At the DFT (r2SCAN) level, Ta₂Ge [Pnma] shows a Fermi-level density of states g(EF) in the presence of SOC of 0.28 per eV per atom. At the DFT (r2SCAN) level, Hf6Sn2P [P-62m] shows a Fermi-level density of states g(EF) in the presence of SOC of 0.36 per eV per atom. According to DFT (r2SCAN), Au₅Cd₈ [I4̄3m] has a Fermi-level density of states g(EF) in the presence of SOC of 0.14 per eV per atom. According to r²SCAN+rVV10, In3Sb2 [P-3m1] has a Fermi-level density of states g(EF) in the presence of SOC of 0.34 per eV per atom. According to DFT (r2SCAN), BaRuSn₃ [I4mm] has a Fermi-level density of states g(EF) in the presence of SOC of 0.77 per eV per atom. According to DFT (r2SCAN), Ba₃Pt₈Ga [R3m] has a Fermi-level density of states g(EF) in the presence of SOC of 0.32 per eV per atom. At the DFT (r2SCAN) level, Hf6NiSb2 [P-62m] shows a Fermi-level density of states g(EF) in the presence of SOC of 0.54 per eV per atom. According to r²SCAN+rVV10, CaAgSb [P6₃/mmc] has a Fermi-level density of states g(EF) in the presence of SOC of 0.03 per eV per atom.